First-principles data

According to r²SCAN+rVV10, the reaction RuO4 → RuO3* + O* at a full inhibitor layer of N,N-dimethylaniline (bound by PhNMe2 → C8H10N* + ½ H2; 1.9 per nm²), less one molecule per cell, on pristine Ru(0001) (1.57 nm² supercell) (remark: an unconfirmed saddle) has a Bader net atomic charge of the reacting O at the saddle point of -0.96 e.
According to r²SCAN ΔSCF on r²SCAN+rVV10 geometries, a surface Zn atom (bonded to 4 O; 2.6 Å below the adsorbate-free surface's top heavy atom; one of 2 alike) beside reacted SiMe3Cl (split into C3H9Si (on O) and Cl (on In)) on amorphous InGaZnO4 with a surface OH density of 6.9 nm⁻² (coverage 0.86 × 10¹⁴ cm⁻²) (remark: its lab check passed, but had no case like this; one small patch, and a learned potential made the glass; the surface is metastable, as it has a lower form; its calibration, in a metal, may not carry over; other products may be lower) has a Zn 2p3/2 binding energy (referenced to the vacuum level of the adsorbate-free surface, calibrated to one measured line) of 1026.12 eV.
According to transition-state theory on HSE06-D3(BJ)//r²SCAN+rVV10, the reaction Ru(chd)(CO)3 → Ru(chd)(CO)2* + CO (Ru(chd)(CO)3 = tricarbonyl(1,3-cyclohexadiene)ruthenium) at a full inhibitor layer of acetic acid (bound by AcOH + NH2* → C2H3O2* + NH3; 4.3 per nm²), less one molecule per cell, on amorphous Si3N4 surface with 4.3 NH2 nm⁻² and 4.3 NH nm⁻² (surface cell area 1.16 nm², p = 10 Pa) (remark: not checked against measurements; its edge-sharing tetrahedra may be unusually reactive; one patch of a glass that a learned potential made; the slab has a lower form; with estimated vibrations) has an Arrhenius desorption energy E_des of the gaseous product, T = 250 °C of 0.20 eV and a log10(k_des/s⁻¹) of the gaseous product at 250 °C of 12.1.
According to r2SCAN, polar orthorhombic (Pca21) HfO2 with Al on 12.5% of the cation sites and F on 6.25% of the anion sites (stress-free, one quasi-random Hf28Al4O60F4 cell, single domain, axis 1 the long one and 3 along the polarization as counted from fluorite) (remark: not checked against measurements; a more distorted form of the stress-free polar phase is lower) has an elastic modulus C11 of 239 GPa, an elastic modulus C22 of 364 GPa, an elastic modulus C33 of 372 GPa, an elastic modulus C23 of 121 GPa, an elastic modulus C13 of 47 GPa and an elastic modulus C12 of 92 GPa.
At the r²SCAN+rVV10//rev-vdW-DF2 level, Ir(MeCp)(cod) adsorbed on Ir(111) (cod: 1,5-cyclooctadiene) (remark: the same calculation in rev-vdW-DF2 missed its lab check) shows an energy of adsorption (negative = exothermic) of -1.65 eV and a formation energy, ΔE_form, using solid Ir, CH4 gas and H2 gas as references of 14.94 eV.
At the PBE0-D3(BJ)/SMD//B3LYP-D4 with no outer waters level, the aqueous conversion of [In(HO2)(OH)(H2O)4]⁺ (octahedral, singlet, ligand bound by 1 O, protonated at O) to [In(H2O2)(OH)2(H2O)3]⁺ (octahedral, singlet, ligand bound by 1 OH, protonated at O and coordinated O) (balanced by liquid water; ligand, in any protonation state: peroxide) (remark: not checked against measurements) shows a standard-state Gibbs free energy change (25 °C) of 7.8 kJ mol⁻¹.
According to r2SCAN, an O atom (bonded to 2 Ga and 1 Zn; 3.30 Å from the defect) at interstitial H (charge +1; as a hydroxyl; nearest metals Ga at 2.4 Å, Zn at 2.5 Å, Ga at 2.7 Å, Ga at 2.8 Å and Zn at 2.8 Å) in amorphous Ga-Zn oxide (Ga:Zn = 2:1) (remark: such values missed their lab check; a learned potential made the glass) has a ¹⁷O quadrupole coupling C_Q (eQV_zz/h) of 5.89 MHz and an electric field gradient asymmetry parameter of 0.26.
According to scalar-relativistic PBE0, the N + Lu system (two neutral atoms in free space) (pair energy minus the sum of the isolated-atom energies, lowest state found) (remark: not checked against measurements) has a two-body interaction energy at 1.1 Å separation of 22.32 eV, a two-body interaction energy at 1.2 Å separation of 11.69 eV, a two-body interaction energy at 1.3 Å separation of 5.277 eV, a two-body interaction energy at 1.4 Å separation of 1.331 eV, a two-body interaction energy at 1.5 Å separation of -1.111 eV and a two-body interaction energy at 1.6 Å separation of -2.580 eV.
According to PBEsol on r²SCAN+rVV10 geometries, Sc substituting for Ga paired with O substituting for N at the 180° domain wall on (21-30) in wurtzite GaN (IDB* wall with one kink per 2.5 unit cells, moving by kink propagation, q = +1, defect sites (0.333, 0.667, 0) and (0.333, 0.667, -0.5) in the non-polar parent cell, wall area per defect 87 Å²) (remark: not checked against measurements; uncorrected for its images' field, which can attract the wall) has an Ea for the wall step through the defect, easier direction of 0.685 eV, a domain-wall step barrier through the defect, harder direction of 0.840 eV, a ΔE_barrier for the DW to pass the defect, overall, easier direction of 1.240 eV and a largest overall uphill energy for the domain wall to get past the defect, harder of the two directions of 1.485 eV.
At the r²SCAN+rVV10//rev-vdW-DF2 level, the reaction SiIN(C(CH3)(NCH(CH3)2))(CH(CH3)2)* → SiN(C(CH3)(NCH(CH3)2))(CH(CH3)2)* + I* on Ni/Si-terminated NiSi(111) (remark: not checked against measurements; the surface itself rearranges) shows a reaction energy at infinite separation of the adsorbed species of -1.05 eV.
According to a mean-field microkinetic model on rev-vdW-DF2 (worse than guessing on published processes), thermal ALD of RuSi on Ru/Si-terminated CsCl-type RuSi(110) from Ru(Me-amd)2(CO)2, then SiH4 (doses: 10 Pa for 2 s then 100 Pa for 10 s, with 5 s purges, Me-amd: N,N'-dimethylacetamidinate) (remark: this model missed its lab check; growth from the precursor alone may be false; the model has no sink for the precursor's carbon, so any that stays limits growth; no growth of RuSi, with solid C favoured; that may be false, as this functional puts deposition too far uphill; the precursor alone deposits more if its residues can form a compound) has a net Ru growth per cycle at 400 °C of 0.10 atoms/nm² and a net Si growth per cycle at 400 °C of 0.15 atoms/nm².
According to PBEsol on r²SCAN geometries, the mean line of the regular Ti atoms inside the electrode in a stack of TiN(111)/Hf0.5Zr0.5O2 (orthorhombic)/TiN(111) + 5.6 O/nm² (remark: one small model of the interface; the oxide has a head-to-head domain wall) has a standard deviation of the initial-state Ti 2p core-level shift across atoms of 0.03 eV.
According to RPBE on r²SCAN geometries, Au on the Hf site (Au_Hf) in cubic HfN (space group No. 225) (remark: not checked against measurements) has a solution energy of Au relative to bulk Au and bulk Hf of 5.49 eV.
According to ωB97M-V//ωB97X-D3(BJ), gaseous GeCl2(OtBu) (name: (tert-butoxo)dichlorogermanium) has a Cl 3p contribution to the orbital from which the electron is removed in vertical ionisation of 29 %, a Ge 4s contribution to the orbital from which the electron is removed in vertical ionisation of 25 %, a Ge 4p contribution to the orbital from which the electron is removed in vertical ionisation of 23 %, an O 2p contribution to the orbital from which the electron is removed in vertical ionisation of 15 %, a hole-orbital weight outside the occupied free-atom shells (vertical ionization) of 4 % and a root-mean-square orbital radius r_rms of the electron removed by vertical ionization of 2.0 Å.
According to r²SCAN+rVV10, the reaction MoF6 → MoF4* + F* + F* (in which further bonds part too) on pristine W(110) (1.13 nm² supercell) (remark: not checked against measurements; other bonds change too) has an energy of the adsorbed products relative to the separated reactants, with surface annealing of -5.88 eV.
At the PBEsol + non-self-consistent spin-orbit coupling on rescaled r²SCAN geometries level, a free-standing 2.37 nm thick (111) film of cubic Ag (space group No. 225) ([1-21] transport, 10 ML slab, 300 K) (remark: not checked against measurements) shows a G_ball/W (ΔEF = -0.2 eV) of 25.3 G₀/nm, a G_ball/W (ΔEF = -0.1 eV) of 25.6 G₀/nm, a G_ball/W (ΔEF = +0.1 eV) of 26.1 G₀/nm and a G_ball/W (ΔEF = +0.2 eV) of 26.5 G₀/nm.